Computed values

When Hf₂TiVO₈ (Imm2) is calculated with r²SCAN, the largest spin moment on one atom is 0.985 μB.
When the Sn(Bi) defect in K₄Na₂AsBi (P6̄m2) (1 in 4) is calculated with r2SCAN0, the largest spin moment on one atom is 0.521 μB.